Computed values

Within HSE12s, trigonal magnesium orthosilicate in P-3m1 is found to have a computed lowest direct band-gap energy E_dir of 7.070 eV and a 50th-percentile optical transition energy of 14.83 eV. Measurements on Mg2SiO4 (forsterite, Pnma) find a band gap of 7.8 eV.
Within PBEsol+DMFT, tetragonal gadolinium nickel phosphide (GdNi2P2) in I4/mmm is found to have a maximum long-time d-shell magnetic moment in the paramagnetic phase of 0.021 Bohr magnetons, a largest instantaneous d-electron local moment of 0.967 Bohr magnetons and a quasiparticle mass renormalization of 1.144.
trigonal AuPd2CuSn2 intermetallic in P3m1 (+1% [1-100] uniaxial strain) was studied in WC, where its computed Eg equals 0.00 eV.
orthorhombic Ba2SrY3Ag3Sn3 in Imm2 ((100) plane strained biaxially by +1%) was studied in HSE06, where its near-Fermi-level density of states (DOS, window half-width ≈ 0.4 eV) equals 0.452 states/eV per atom, its energy relative to the unstrained structure equals 1.289 meV per atom and its mean in-plane stress σ∥ (positive = tensile) equals 0.725 GPa.
tetragonal Na2LiSbSe4 in I-4 (constrained to the Na2LiPSe4 lattice) was studied in r²SCAN, where its hole conductivity effective mass (directional harmonic mean) equals 0.899 m0 and its 50th-percentile optical transition energy equals 5.264 eV.
Within rVV10, tetragonal carbon tetrabromide in I-42m (under 3 GPa pressure) is found to have an electron effective mass of 0.87 m0.
tetragonal indium aluminum arsenide (InAl3As4) in I4/mmm was studied in r²SCAN, where its near-Fermi-level density of states (DOS, window half-width ≈ 0.2 eV) equals 0.444 states/eV per atom.
monoclinic Hf6Al2PN in C2/m was studied in r²SCAN, where its atomic volume equals 18.2 Å³/atom.
BaSnO3 in R-3m was studied in SevenNet-0 (machine-learned potential), where its bulk modulus B equals 92 GPa. Experiment gives BaSnO3 (cubic, Pm-3m) a bulk modulus of 146 GPa (ceramic).
Within PBEsol, trigonal IrAgCuAl5 intermetallic in P3m1 is found to have a formation energy per atom of -0.31 eV per atom.
Within HSE06, trigonal Ni3Cu6Sn2Bi intermetallic in P3m1 is found to have an atomic volume of 14.2 Å³/atom.
Within r²SCAN, rhombohedral lithium aluminum lead oxide (LiAlPb2O6) in R3 (remark: doubtful) is found to have a hole conductivity effective mass (directional harmonic mean) of 3.032 m0.
orthorhombic lanthanum nickel antimonide (La2NiSb) in Pnma was studied in BEEF-vdW, where its near-Fermi-level density of states (DOS, window half-width ≈ 0.4 eV) equals 0.900 states/eV per atom.
Within r2SCAN+rVV10, triclinic C22H12Te4 in P-1 is found to have a formation energy per atom of 0.15 eV per atom.
trigonal V2Sn2S7Se in P3m1 (constrained to the Nb2Sn2S7Se lattice) was studied in LDA, where its total magnetic moment per atom equals 0.17 μ_B/atom.
Within BEEF-vdW, orthorhombic Mg3RuPd2InPb2 in Amm2 (constrained to the Mg3RuPd2InGe2 lattice) (remark: doubtful) is found to have a near-Fermi-level density of states (DOS, window half-width ≈ 0.2 eV) of 0.408 states/eV per atom.